Simulation summary

| crystal | space group | functional | remark | formation enthalpy [eV per atom] |
|---|---|---|---|---|
| monoclinic B4N2PAs | Cm | MS-B86bl | doubtful: it includes the strain energy of another functional's geometry | -0.01 |
| TiCoPtAl | I-4m2 | r²SCAN | - | -0.78 |